Calculated properties

Formula	Symmetry	Case	Functional	Remark	Result
Hf2Zr2S5Te3	Pm, #6	freestanding sheet, 1 layer	HSE06+D3(BJ)	-	ionisation energy 5.14 eV
Fe9Se4S4	I4/mmm, #139	-	DFT (PBEsol)	doubtful	volume 14.4 Å³/atom
Ba2VO4	I4/mmm, #139	(001) slab, 13.3 Å film	hybrid DFT (HSE06)	doubtful: this k-mesh is coarse for a metal	E_vac − E_CBM 0.64 eV
AgIn4	I4/m, #87	(110) slab, 14.6 Å film	optB88-vdW	doubtful: it includes the strain energy of another functional's geometry	surface energy per unit area 0.48 J m⁻²
Zr3NbO	Pm-3m, #221	C_{O}, 1 in 8	r2SCAN+SOC	-	density of states N(E) averaged over approximately EF ± 0.4 eV 0.684 states/eV per atom
La2GaTe	R-3m, #166	(11-20) slab, 8.6 Å film	r2SCAN+SOC	doubtful: it includes the strain energy of another functional's geometry	surface energy per unit area 0.91 J m⁻²
Ti6C5	C2/m, #12	(110) slab, 4.4 Å film	vdW-DF3-opt1	-	electron work function 3.07 eV
Ca2Pd2TeSeO12	C2, #5	-	DFT (r2SCAN)	doubtful	directionally averaged hole effective mass (harmonic mean) 4.641 m₀
Y3Ru2Au	P4/mmm	Cd substituting for Au, 1 in 4	r2SCAN+SOC	-	density of states N(E) averaged over approximately EF ± 0.4 eV 0.505 states/eV per atom
CaMnF6	Fm-3m	(001) surface, 4.0 Å film	DFT (r2SCAN)	-	calculated VBM–CBM gap 2.49 eV
Sc4P3S	Cmmm, #65	-	DFT (r2SCAN)	-	density of states N(E) averaged over approximately EF ± 0.4 eV 0.238 states/eV per atom
Pb2Sn2SSe3	R-3m	neutral Sn vacancy, 32-atom cell, from the pure elements	PET-OMAD-S (machine-learned potential)	-	formation energy E_f 0.92 eV